DFT results

compound	case	method	remark	change in adsorption energy from the clean surface (positive if weaker) [eV]
H2O on the cymene-covered Ru(0001) surface (0.6 cymene nm⁻²)	1.59 nm² cell, cymene: p-cymene	optB88-vdW//rev-vdW-DF2	the same calculation in rev-vdW-DF2 missed its lab check on clean surfaces; the clean surface's cell may differ in width	0.06